First-principles data

According to PET-OMat-S (machine-learned potential), PbSiCSn (Pmm2, no. 25) (remark: without LO-TO splitting) has a highest zone-center phonon frequency of 692 cm⁻¹.